First-principles data

r²SCAN+U run on ZrTiO4 [P2/c] finished: formation energy from the elements = -3.56 eV/atom [expt.: ZrTiO4 (Pbcn): formation enthalpy -2024.1 kJ/mol (298 K)]
DFT-r2SCAN run on ThC [P63/mmc] finished: formation energy from the elements = -0.37 eV/atom [expt.: ThC (cubic, Fm-3m): formation enthalpy -125.5 kJ/mol, or -0.6504 eV/atom (298 K)]
DFT-r2SCAN run on Cu2GaGe [Pmmn] finished: formation energy from the elements = 0.04 eV/atom
DFT-r2SCAN run on InZr2SiN5 [P2/c] finished: formation energy from the elements = -1.22 eV/atom
r²SCAN+rVV10 run on CrHfTiO7 [P-3] finished: formation energy from the elements = -2.83 eV/atom
DFT-r2SCAN run on Mn3Co2Ge3 [P63/mcm] finished: formation energy from the elements = -0.12 eV/atom
DFT-r2SCAN run on MnCo2AlGe2 [P-3m1] finished: formation energy from the elements = -0.12 eV/atom
r²SCAN+rVV10 run on Cu4OI2 [Cmme] finished: formation energy from the elements = -0.27 eV/atom